Computed values

Formula  Space group  Functional  Remark  Highest zone-center phonon [cm-1]
RbCs2P  Fm-3m  MACE-MPA-0 (machine-learned potential)  without LO-TO splitting  108